At the HSE06 level, Cl1 Ho1 O4 Sb2 (P4/mmm, #123) shows a V/N of 15.5 Å^3/atom. According to HSE12s+SOC, Al5PAs3Sb (Imm2) (on the lattice of Ga5PAs3Sb) has a theoretical minimum vertical band gap of 1.563 eV and a hole effective mass (harmonic mean over directions) of 0.286 m_0. At the r2SCAN level, Ba2SrCaTe4 (P2/m) shows a V/N of 39.5 Å^3/atom. At the r2SCAN level, cubic PbZrO₃ (remark: doubtful: two programs disagree under PBEsol) shows a density of 7.982 g/cm3. Measurements on it find a density of 7.9826 g/cm³ (cubic perovskite, 520 K, X-ray density from lattice constant).